First-principles data

Compound & Space group & Case & Functional & Remark & Result \\
\hline
Fe6SiP2 & No. 189 & - & r2SCAN & - & atomic volume 11 Å^3/atom \\
10-µm-thick 3C-AlGaN2 drift layer with a doping concentration of 1 × 10¹⁶ cm⁻³ & - & - & VASP (mBJ) & - & breakdown voltage V_B 2900 V; E_crit 3.93 MV/cm; base-10 logarithm of the tunnel current density at breakdown -10.3 A/cm²; electric field at α_n = 10⁴ cm⁻¹ 4.13 MV/cm \\
CsW2As2 & No. 139 & - & r2SCAN & - & atomic volume 24 Å^3/atom \\
LaPt2Si & No. 63 & - & r2SCAN & - & net spin moment 0.0 μ_B/atom \\
LiPt & No. 221 & (110) face & r2SCAN+rVV10 & - & work function 4.2 eV \\
germanium-doped InP (doping level 1×10¹⁷/cm³, strain +0.32%) & - & - & VASP (PBEsol) & - & E_bind 76.6 meV; square root of the mean-square radius 1.66 nm; freeze-out temp. 226 K \\
Na9(N3)Cl8 & No. 12 & - & r2SCAN & - & self-trapping energy E_ST of a hole 0.68 eV; hole polaron level depth (ε_pol − E_VBM) 1.90 eV \\
NdSeF & No. 129 & (001) face & r2SCAN & 4f levels left out & ionization potential 6.4 eV \\
Zr2HgH2 & I4/mmm & - & r2SCAN+rVV10 & - & theoretical density 9.20 g/cm3; signed distance to the hull of all other phases (positive above) 18 meV/atom; E_coh 3.96 eV atom⁻¹; total density of states (TDOS) at E_F 0.59 per eV per atom \\
CuTa2PS2 & P63mc & element: Cu, temperature: 600, vacancies: 0 & PET-MAD, by classical dynamics & - & E_a for Cu diffusion (perfect crystal, uMLIP-MD) 0.33 eV \\
K2Cd2O3 & No. 14 & nitrogen replacing oxygen & r2SCAN, against HSE06's band edges & - & donor ionisation energy (E_C − E_D) 1.35 eV; acceptor ionization energy ΔE_A from the valence band edge 1.67 eV; depth of the defect's deepest level from the nearer band edge 0.58 eV \\
Si: silicon with 2 O and 2 P added, and 2 Si removed, in charge state +1, structure 7b6806 & - & - & our DFT code (PBEsol) & - & E_rel (start = 0) -0.73 eV \\